Calculated properties

the 180° domain wall on (100) in polar orthorhombic (Pca21) ZrO2, with the tetragonal pattern kept and the polar layers in register, strained across the polar axis by 0% along a and +1.5% along b / r2SCAN+rVV10 / mean bond distance around Zr atoms in the domain interior: 2.167 Å / d_mean(Zr) at the domain wall: 2.164 Å / mean bond length l_av of Zr at the top of the barrier to domain-wall motion: 2.176 Å
(010)-oriented 180° domain boundary in polar orthorhombic Hf₀.₂₅₀Zr₀.₇₅₀O₂, space group Pca2_1, tetragonal order parameter not reversed, polar layers in phase, one randomly generated arrangement with 216 sites / r2SCAN+rVV10 / mean bond distance around Zr atoms in the domain interior: 2.159 Å / mean bond distance around Hf atoms in the domain interior: 2.146 Å / d_mean(Zr) at the domain wall: 2.177 Å / d_mean(Hf) at the domain wall: 2.162 Å
superlattice of alternating (001) layers of perovskite SrTiO₃ and BaZrO₃, 3 cation layers alternating with 1, unstressed Pc phase / r2SCAN+rVV10 (remark: not checked against measurements) / average distance from Zr to its bonded neighbors: 2.073 Å / shortest Zr bond length: 2.042 Å / effective coordination number (ECoN) of Zr: 5.9 / largest zirconium shift from the ideal position: 0.06 Å / largest oxygen shift from the ideal position: 0.51 Å
(100)-oriented 180° domain boundary in polar orthorhombic Hf₀.₅Zr₀.₅O₂, space group Pca2_1, with the tetragonal pattern reversed and the polar layers in register, cations ordered in planes that alternate along b / r2SCAN+rVV10 / mean bond distance around Zr atoms in the domain interior: 2.159 Å / mean bond distance around Hf atoms in the domain interior: 2.144 Å / d_mean(Zr) at the domain wall: 2.181 Å / d_mean(Hf) at the domain wall: 2.147 Å / mean bond length l_av of Hf at the top of the barrier to domain-wall motion: 2.140 Å / mean bond length l_av of Zr at the top of the barrier to domain-wall motion: 2.166 Å
anatase-based superlattice with TiO₂ and ZrO₂ layers parallel to the (100) plane, 1/1 cation-plane stacking, zero stress, P21/m symmetry / r2SCAN+rVV10 (remark: not checked against measurements) / average distance from Zr to its bonded neighbors: 2.076 Å / shortest Zr bond length: 2.033 Å / effective coordination number (ECoN) of Zr: 5.8 / largest zirconium shift from the ideal position: 0.22 Å / average distance from Ti to its bonded neighbors: 1.946 Å / shortest Ti bond length: 1.841 Å